Task: estimate the r²SCAN result for monoclinic Mn<sub>2</sub>CrO<sub>6</sub> (C2/m, no. 12).
Answer: formation enthalpy -2.04 eV atom⁻¹

Q: What does r²SCAN give for cubic LiAgF<sub>3</sub> (Im-3, no. 204)?
A: The formation enthalpy is -2.05 eV atom⁻¹.